Computed values

Compound; Symmetry; Theory; Result
Co2PdSe4 (cobalt palladium selenide); Fd-3m; r2SCAN meta-GGA; "interband ε2 at 3 eV 12; interband ε2 at 5 eV 2.8"
PdAu4Zn; C2/m; r2SCAN meta-GGA; "interband ε2 at 3 eV 8.8; interband ε2 at 5 eV 5.6"
Sr3Ag4Al2 intermetallic; C2/m; r2SCAN meta-GGA; "interband ε2 at 3 eV 4.9; interband ε2 at 5 eV 3.7"
LaHf4N6; Cmcm; r2SCAN meta-GGA; "interband ε2 at 3 eV 1.3; interband ε2 at 5 eV 7.9"
SrPdAg4; F-43m; r2SCAN meta-GGA; "interband ε2 at 3 eV 6.7; interband ε2 at 5 eV 4.8"
Sr2MgNbO6; Fm-3m; r2SCAN meta-GGA; "interband ε2 at 3 eV 0.04; interband ε2 at 5 eV 5.4"
Y2HfAs3 (yttrium hafnium arsenide); P-3m1; r2SCAN meta-GGA; "interband ε2 at 3 eV 11; interband ε2 at 5 eV 9.7"
CeTe (cerium telluride); Fm-3m; r2SCAN+rVV10; "interband ε2 at 0.5 eV 16; interband ε2 at 0.75 eV 20; interband ε2 at 1 eV 14; interband ε2 at 1.25 eV 8.3; interband ε2 at 1.5 eV 8.7; interband ε2 at 2 eV 3.1"
Zn13Al16 intermetallic; I-43m; r2SCAN meta-GGA; "interband ε2 at 3 eV 6.6; interband ε2 at 5 eV 1.2"
Sr2CuZn5 intermetallic; Cmcm; r2SCAN meta-GGA; "interband ε2 at 0.5 eV 105; interband ε2 at 0.75 eV 76; interband ε2 at 1 eV 51; interband ε2 at 1.25 eV 35; interband ε2 at 1.5 eV 23; interband ε2 at 2 eV 13"
Ba3InGaSi2 (barium indium gallium silicide); Imm2; r2SCAN meta-GGA; "interband ε2 at 0.5 eV 7.0; interband ε2 at 0.75 eV 7.1; interband ε2 at 1 eV 12; interband ε2 at 1.25 eV 12; interband ε2 at 1.5 eV 11; interband ε2 at 2 eV 14"
Cr2MnAl intermetallic; P4mm; r2SCAN meta-GGA; "interband ε2 at 0.5 eV 27; interband ε2 at 0.75 eV 22; interband ε2 at 1 eV 16; interband ε2 at 1.25 eV 18; interband ε2 at 1.5 eV 22; interband ε2 at 2 eV 19"
ScZr2Ru4Ga; R-3m; r2SCAN meta-GGA; "interband ε2 at 3 eV 21; interband ε2 at 5 eV 15"
LaPt2SnSi; P4/nmm; r2SCAN meta-GGA; "interband ε2 at 3 eV 8.4; interband ε2 at 5 eV 8.9"
In3Ga12Al intermetallic; P4/mmm; r2SCAN meta-GGA; "interband ε2 at 3 eV 6.0; interband ε2 at 5 eV 1.5"
La2Cu3Ge5 (lanthanum copper germanide); Ibam; r2SCAN meta-GGA; "interband ε2 at 0.5 eV 71; interband ε2 at 0.75 eV 47; interband ε2 at 1 eV 37; interband ε2 at 1.25 eV 32; interband ε2 at 1.5 eV 29; interband ε2 at 2 eV 23"
Y4Ru2Cu intermetallic; R-3m; r2SCAN meta-GGA; "interband ε2 at 3 eV 11; interband ε2 at 5 eV 8.4"
Ni2FeAl intermetallic; I4/mmm; r2SCAN meta-GGA; "interband ε2 at 0.5 eV 25; interband ε2 at 0.75 eV 16; interband ε2 at 1 eV 10; interband ε2 at 1.25 eV 8.3; interband ε2 at 1.5 eV 8.8; interband ε2 at 2 eV 17"
TiRu3Al2 intermetallic; P4/mmm; r2SCAN meta-GGA; "interband ε2 at 0.5 eV 32; interband ε2 at 0.75 eV 17; interband ε2 at 1 eV 11; interband ε2 at 1.25 eV 6.8; interband ε2 at 1.5 eV 5.0; interband ε2 at 2 eV 11"
BaMg2Sn4 intermetallic; Immm; r2SCAN meta-GGA; "interband ε2 at 0.5 eV 21; interband ε2 at 0.75 eV 14; interband ε2 at 1 eV 8.9; interband ε2 at 1.25 eV 11; interband ε2 at 1.5 eV 16; interband ε2 at 2 eV 24"
Ti2Rh9Cu; P4/mmm; r2SCAN meta-GGA; "interband ε2 at 0.5 eV 116; interband ε2 at 0.75 eV 90; interband ε2 at 1 eV 74; interband ε2 at 1.25 eV 62; interband ε2 at 1.5 eV 52; interband ε2 at 2 eV 33"
AuCa2GeSi2; Fmmm; r2SCAN meta-GGA; "interband ε2 at 3 eV 13; interband ε2 at 5 eV 6.5"
La2Pt3As (lanthanum platinum arsenide); Fmmm; r2SCAN meta-GGA; "interband ε2 at 3 eV 14; interband ε2 at 5 eV 8.7"
BaAgAu4Sn2 intermetallic; R-3m; r2SCAN meta-GGA; "interband ε2 at 3 eV 11; interband ε2 at 5 eV 4.5"